DFT results

When TiWCrCo₅ in Amm2, no. 38 is calculated with SevenNet-l3i5 (machine-learned potential), the mean atomic volume is 11.7 Å3/atom.
When Sr₃Y₂Pt₄ in C2/m, no. 12 is calculated with PET-OMAD-S (machine-learned potential), the mean atomic volume is 26.4 Å3/atom.